According to r²SCAN+U, the neutral point defect V_O in LiNiSnO4 (Imma) has a change of the net moment by a vacancy of 2 μB.
At the r²SCAN+rVV10 level, HgPb3 (P4/mmm) shows an elongation of the equilibrium shape of 1.02, a flatness of the equilibrium shape of 1, a share of the equilibrium shape on its main form of face of 39 %, a mean surface energy of the equilibrium shape of 0.49 J/m², a formation energy of a 5 nm particle of 0.116 eV per atom and a sphericity of the equilibrium shape of 0.96.
According to r²SCAN+rVV10, the (11-20) surface of RaTaSe3 (P63/mmc) has a surface energy of 0.48 J/m2.
At the r²SCAN+rVV10 level, the (20-21) surface of Co2SbTe (P-6m2) shows a surface energy of 1.00 J/m2.
At the r2SCAN level, Hf2Pb (I4/mcm) shows a formation energy of -0.03 eV/atom.
According to r²SCAN, against HSE06's band edges, the point defect Sr_In in orthorhombic AgInS2 has a defect's donor level, below the conduction-band bottom of 1.20 eV, a defect's acceptor level, above the valence-band top of 0.41 eV and a defect's deepest level, from the nearer band edge of 0.41 eV.
At the r²SCAN+U level, the neutral point defect V_Mn in Cu7Mn11O24 (P1) (Mn-rich) shows a formation energy of 3.83 eV.
According to r2SCAN, Ca7PbPt24O48 (Cmmm) has a shear modulus of 69 GPa and a Young's modulus of 186 GPa.
According to r2SCAN, Mn2Ni2GeSi (Pmc21) has a volume of 12.6 Å³/atom.
At the HSE06 level, MgMnF5 (C2/c) shows a calculated band gap of 3.08 eV.
At the r²SCAN+rVV10 level, Ca2HgZn2Se5 (I-4m2) shows a formation energy of -1.12 eV/atom.
According to the study of a defect (r²SCAN+rVV10, along one configuration coordinate), the point defect Cu_Hg in cinnabar-type HgSe (P3221) has a width of the defect's emission band at half its height, at 300 K of 0.24 eV and a defect's Huang-Rhys factor of 19.4.